HSE06 run on W2NbS3Te3 in Cm, isolated sheet, 1 layer thick (remark: doubtful: it includes the strain energy of another functional's geometry) finished: E_f = -0.60 eV/atom
PET-OMat-S (machine-learned potential) run on AgHf in P4/nmm finished: E_f = -0.14 eV/atom
PET-OMAD-S (machine-learned potential) run on AgRh3Pt5 in Fmm2 finished: E_f = 0.05 eV/atom
r2SCAN run on La4Sn2O in I4/mmm finished: E_f = -1.48 eV/atom
PET-OMat-S (machine-learned potential) run on Mn2CaNP in Cmcm finished: E_f = -0.85 eV/atom
r2SCAN run on IrCs3F6 in C2/m finished: E_f = -2.50 eV/atom
rMS-RPBEl run on Tl3Ca in Pm-3m (remark: doubtful: it includes the strain energy of another functional's geometry) finished: E_f = -0.27 eV/atom
PET-OMat-S (machine-learned potential) run on Pb4WMo3Hf8 in I4/mmm (remark: doubtful: it relaxed to a cell whose proportions differ from the given one's by over 8%) finished: E_f = -0.04 eV/atom
r2SCAN run on tetragonal perovskite SrCsCl3 finished: E_f = -2.64 eV/atom
PET-OMat-S (machine-learned potential) run on ZrHf5N6 in P-6 finished: E_f = -1.58 eV/atom
r2SCAN run on Ti3TaCoAl5 in P4mm finished: E_f = -0.43 eV/atom
r2SCAN run on Ag2HgSI2 in Cmc21 finished: E_f = -0.39 eV/atom
HSE06 run on Rh4Ru in R-3m (remark: doubtful: it includes the strain energy of another functional's geometry) finished: E_f = 0.02 eV/atom
r2SCAN run on NbAuAl in P-6m2 finished: E_f = -0.29 eV/atom
OFR2 run on Pb4Sn2Te5Se in C2/m (remark: doubtful: it includes the strain energy of another functional's geometry) finished: E_f = -0.41 eV/atom
r2SCAN run on SrBaGe3 in Cmcm finished: E_f = -0.62 eV/atom
HSE06 run on ZnRu3Si2 in P4/mmm (remark: doubtful: it includes the strain energy of another functional's geometry) finished: E_f = -0.64 eV/atom
SevenNet-0 (machine-learned potential) run on Al3FeMn2 in P4/mmm finished: E_f = -0.32 eV/atom
PET-MAD-S 1.6 (machine-learned potential) run on spinel Sc2ZnSe4 finished: E_f = -1.65 eV/atom
r2SCAN run on Zr5TiN in Cm finished: E_f = -0.58 eV/atom
LDA run on CuBa2LiP2 in P-6m2 (remark: doubtful: it includes the strain energy of another functional's geometry) finished: E_f = -0.84 eV/atom
PBEsol run on Zn3Hf5 in P4/mmm finished: E_f = -0.19 eV/atom
PBEsol run on Al4InRh5 in P4/mmm finished: E_f = -0.96 eV/atom
PBEsol+D3(BJ) run on Ag2SrSiTe3Se in P1 (remark: doubtful: it includes the strain energy of another functional's geometry) finished: E_f = -0.42 eV/atom